First-principles data

r2SCAN+rVV10 gives VSb3Se8 (R-3m) (at 300 K) (remark: metallic, and in good metals electrons carry most of the heat; the lattice part leaves out scattering by electrons, so may be too high) a κ<sub>L</sub>,a of 8.6 W m⁻¹ K⁻¹, a lattice thermal conductivity along [010] of 8.6 W m⁻¹ K⁻¹ and a κ<sub>L</sub>,c of 1.5 W m⁻¹ K⁻¹.

r2SCAN gives Li<sub>2</sub>Cs<sub>2</sub>SiO<sub>4</sub> (P-1) (300 K) a lattice heat conductivity of 1.2 W m⁻¹ K⁻¹, an isotope-pure lattice thermal conductivity (LTC) of 1.2 W m⁻¹ K⁻¹, a lattice thermal conductivity at a crystallite size of 100 nm of 0.98 W m⁻¹ K⁻¹, a lattice heat diffusivity of 0.60 mm²/s, a ρc_v of 1.95 MJ/(m³ K) and a heat-capacity-weighted anharmonic linewidth-to-frequency ratio in percent of 4.0.